With HSEsol, we obtain for trigonal MgCd$_{3}$SeTe$_{3}$ [P3m1, no. 156] (+0.75% uniaxial strain along [11-20]) a computed minimum vertical band gap of 1.344 eV, an energy relative to the unstrained structure of 0.235 meV per atom and a uniaxial stress (+ tensile, − compressive) of 0.308 GPa.